Simulation summary

hydroxylated (-111) face of monoclinic-phase HfO2 bearing 2.3 terminal and 2.3 bridging OH groups per square nanometer, surface Hf atom (bonded to 7 O, and to O of the adsorbate; 1.8 Å below the adsorbate-free surface's top heavy atom) beside adsorbed atomic O, coverage 0.76 per nm² by r²SCAN on r²SCAN+rVV10 geometries -> atoms-in-molecules (AIM) charge on Hf in the ground state 2.65 e, atoms-in-molecules (AIM) charge on Hf with the core vacancy present and its charge counted 2.79 e